## gas-phase reaction AlCl3(py) → AlCl3 + pyridine, py: pyridine
PBE0-D3(BJ) results
Al-N distance to the leaving ligand in the reactant: 1.979 Å
total Wiberg-Mayer bond order to the leaving ligand: 0.43
relaxed force constant of the bond that breaks: 159 N/m
Bader charge on the leaving ligand in the reactant: 0.04 e
electronic dissociation energy to unrelaxed fragments: 221 kJ/mol

## gas-phase reaction AlBr3(py) → AlBr3 + pyridine, py: pyridine
PBE0-D3(BJ) results
Al-N distance to the leaving ligand in the reactant: 1.984 Å
total Wiberg-Mayer bond order to the leaving ligand: 0.44
relaxed force constant of the bond that breaks: 155 N/m
Bader charge on the leaving ligand in the reactant: 0.02 e
electronic dissociation energy to unrelaxed fragments: 215 kJ/mol

## gas-phase reaction AlH2(NHtBu) → AlH2 + NHtBu
PBE0-D3(BJ) results
Al-N distance to the leaving ligand in the reactant: 1.770 Å
total Wiberg-Mayer bond order to the leaving ligand: 1.03
relaxed force constant of the bond that breaks: 385 N/m
Bader charge on the leaving ligand in the reactant: -0.79 e
electronic dissociation energy to unrelaxed fragments: 426 kJ/mol

## gas-phase reaction AlCl2(NSi2H6) → AlCl2 + NSi2H6, NSi2H6: disilylamido
PBE0-D3(BJ) results
Al-N distance to the leaving ligand in the reactant: 1.767 Å
total Wiberg-Mayer bond order to the leaving ligand: 0.84
relaxed force constant of the bond that breaks: 375 N/m
Bader charge on the leaving ligand in the reactant: -0.80 e
electronic dissociation energy to unrelaxed fragments: 466 kJ/mol

## gas-phase reaction Al(NH2)3 → Al(NH2)2 + NH2
PBE0-D3(BJ) results
remark: a structure keeps a stray imaginary mode
Al-N distance to the leaving ligand in the reactant: 1.771 Å
total Wiberg-Mayer bond order to the leaving ligand: 0.87
relaxed force constant of the bond that breaks: 386 N/m
Bader charge on the leaving ligand in the reactant: -0.82 e
electronic dissociation energy to unrelaxed fragments: 445 kJ/mol

## the gas-phase reaction AlCl2(NCO) → AlCl2 + NCO
PBE0-D3(BJ) results
Al-N distance to the leaving ligand in the reactant: 1.741 Å
total Wiberg-Mayer bond order to the leaving ligand: 0.75
relaxed force constant of the bond that breaks: 417 N/m
Bader charge on the leaving ligand in the reactant: -0.84 e
electronic dissociation energy to unrelaxed fragments: 501 kJ/mol

## gas-phase reaction AlCl2(NHtBu) → AlCl2 + NHtBu
PBE0-D3(BJ) results
Al-N distance to the leaving ligand in the reactant: 1.749 Å
total Wiberg-Mayer bond order to the leaving ligand: 0.95
relaxed force constant of the bond that breaks: 419 N/m
Bader charge on the leaving ligand in the reactant: -0.77 e
electronic dissociation energy to unrelaxed fragments: 412 kJ/mol

## gas-phase reaction AlBr3(NHMe2) → AlBr3 + HNMe2
PBE0-D3(BJ) results
Al-N distance to the leaving ligand in the reactant: 1.998 Å
total Wiberg-Mayer bond order to the leaving ligand: 0.42
relaxed force constant of the bond that breaks: 148 N/m
Bader charge on the leaving ligand in the reactant: 0.02 e
electronic dissociation energy to unrelaxed fragments: 226 kJ/mol

## gas-phase reaction AlH2(hmds) → AlH2 + hmds, hmds: bis(trimethylsilyl)amido
PBE0-D3(BJ) results
Al-N distance to the leaving ligand in the reactant: 1.791 Å
total Wiberg-Mayer bond order to the leaving ligand: 0.88
relaxed force constant of the bond that breaks: 340 N/m
Bader charge on the leaving ligand in the reactant: -0.81 e
electronic dissociation energy to unrelaxed fragments: 470 kJ/mol

## gas-phase reaction AlH2(NEt2) → AlH2 + NEt2
PBE0-D3(BJ) results
Al-N distance to the leaving ligand in the reactant: 1.772 Å
total Wiberg-Mayer bond order to the leaving ligand: 0.99
relaxed force constant of the bond that breaks: 388 N/m
Bader charge on the leaving ligand in the reactant: -0.78 e
electronic dissociation energy to unrelaxed fragments: 405 kJ/mol

## gas-phase reaction AlCl2(NEt2) → AlCl2 + NEt2
PBE0-D3(BJ) results
Al-N distance to the leaving ligand in the reactant: 1.752 Å
total Wiberg-Mayer bond order to the leaving ligand: 0.92
relaxed force constant of the bond that breaks: 419 N/m
Bader charge on the leaving ligand in the reactant: -0.76 e
electronic dissociation energy to unrelaxed fragments: 392 kJ/mol

## gas-phase reaction AlMeCl2(NHMe2) → AlMeCl2 + HNMe2
PBE0-D3(BJ) results
Al-N distance to the leaving ligand in the reactant: 2.019 Å
total Wiberg-Mayer bond order to the leaving ligand: 0.41
relaxed force constant of the bond that breaks: 134 N/m
Bader charge on the leaving ligand in the reactant: 0.03 e
electronic dissociation energy to unrelaxed fragments: 200 kJ/mol

## gas-phase reaction AlMe2(NMe2) → AlMe2 + NMe2
PBE0-D3(BJ) results
Al-N distance to the leaving ligand in the reactant: 1.781 Å
total Wiberg-Mayer bond order to the leaving ligand: 0.92
relaxed force constant of the bond that breaks: 371 N/m
Bader charge on the leaving ligand in the reactant: -0.80 e
electronic dissociation energy to unrelaxed fragments: 393 kJ/mol

## gas-phase reaction AlEt3(NMe3) → AlEt3 + NMe3
PBE0-D3(BJ) results
Al-N distance to the leaving ligand in the reactant: 2.085 Å
total Wiberg-Mayer bond order to the leaving ligand: 0.39
relaxed force constant of the bond that breaks: 101 N/m
Bader charge on the leaving ligand in the reactant: 0.01 e
electronic dissociation energy to unrelaxed fragments: 154 kJ/mol

## gas-phase reaction AlMe2(NHtBu) → AlMe2 + NHtBu
PBE0-D3(BJ) results
Al-N distance to the leaving ligand in the reactant: 1.779 Å
total Wiberg-Mayer bond order to the leaving ligand: 0.97
relaxed force constant of the bond that breaks: 368 N/m
Bader charge on the leaving ligand in the reactant: -0.80 e
electronic dissociation energy to unrelaxed fragments: 422 kJ/mol

## gas-phase reaction Al(triaz)3 → Al(triaz)2 + triaz, triaz: 1,3-diisopropyltriazenido
PBE0-D3(BJ) results
Al-N distance to the leaving ligand in the reactant: 1.994 Å
total Wiberg-Mayer bond order to the leaving ligand: 0.93
Bader charge on the leaving ligand in the reactant: -0.83 e
electronic dissociation energy to unrelaxed fragments: 499 kJ/mol